Mo (Im-3m), Se on Mo's site at the top of the slip by 1/2[11-1] on (112) by DFT (r2SCAN) => Bader charge of Se at the site nearest the fault plane -0.91 e, d$_{min}$(Se–X) at the site nearest the fault plane, X = any neighboring atom 2.663 Å, QTAIM charge of Se at a site remote from the fault -0.89 e, nearest-neighbor distance of Se far from the fault 2.743 Å, defect relaxation volume away from the fault, in the bulk-like region -0.6 Å³
CH$_{4}$ adsorbate on IrSi(011) with Si termination, indexed with axes b < a < c by detailed balance with unit sticking on rev-vdW-DF2 (remark: this method missed its lab check on binding energies) => log10(k$_{d}$/s⁻¹) for desorption at 200 °C 11.2, log10(k$_{d}$/s⁻¹) for desorption at 300 °C 11.3, log10(k$_{d}$/s⁻¹) for desorption at 400 °C 11.3
α-tin monoxide, $\mathrm{Nb_{Sn}}$ center by hybrid DFT (HSE06) => shortest Nb–O bond length, q = +2 1.94 Å, off-centre displacement of the Nb atom at charge +2 0.31 Å, shortest Nb–O bond length, q = +1 1.96 Å, off-centre displacement of the Nb atom at charge +1 0.41 Å
hydrogen-terminated silicon (111) with one Si-H bond per top-layer atom, etch step (*Si)SiF3 + HF(g) + H2O(g) → *SiH + H2O(g) + SiF4(g) (HF breaking the last Si-Si back bond, with H2O as the proton's relay), computational cell spanning 1.15 nm² in the surface plane by r²SCAN+rVV10 (remark: its k-points omit Γ, so the gap may be too wide) => vacuum-aligned HOMO level of the starting slab -5.49 eV, energy of the lowest unoccupied state of the initial slab, referenced to vacuum -4.06 eV, highest occupied energy level of the slab relative to vacuum after the reaction step and removal of any gaseous product -5.05 eV
gas-phase ion-pair formation e⁻ + HfCl4(NHMe2) → HfCl3(NHMe2)⁺ + Cl⁻ + e⁻ by B2GP-PLYP-D3(BJ)//ωB97X-D3(BJ) (remark: not checked against measurements) => thermochemical threshold E$_{th}$(0 K) 7.15 eV
monoclinic hafnium oxide (P2$_{1}$/c, monoclinic), $\mathrm{C_{O}}$-$\mathrm{H_{i}}$, on O bonded to 4 Hf at 2.20 Å on average, magnetization 1 μB per cell at charge -2 and 0 μB per cell at charge -3 by DD-r²SCAN (remark: one charge is never the lowest (negative U); the pair isn't bound at some charges; the host also self-traps holes; such values missed their lab check) => photon energy of vertical emission on hole capture at charge -3, if radiative 2.71 eV, vertical photoionisation energy for hole release from charge state -2 4.72 eV
a-InGaZnO$_{4}$ (cooling rate 270 K/ps), Ga atom (bonded to 5 O; 3.22 Å from the defect) at interstitial H (charge -1; as a hydroxyl; nearest metals Ga at 2.4 Å, In at 2.6 Å, In at 2.6 Å, Zn at 3.0 Å and Ga at 3.2 Å) by HSE06 on r²SCAN geometries (remark: such values missed their lab check; a learned potential made the glass; it may ionize in a larger cell; metals trap two of the electrons, and in HSE06 such forms are almost never as stable as charge +1; includes a lasting rearrangement of the glass) => ⁷¹Ga NMR quadrupolar coupling parameter C_Q -14.7 MHz
methylated a-SiO$_{2}$ representing SiOCH, with surface densities of 2.8 nm⁻² for Si-CH$_{3}$ and 1.4 nm⁻² for OH, (cyclopentadienyl)trimethoxohafnium adsorbed, cell footprint 1.45 nm² by optB88-vdW//r²SCAN+rVV10 (remark: not checked against measurements; one patch of a glass that a learned potential made; the slab may have a lower form) => energy of molecular adsorption, with negative values meaning bound -1.24 eV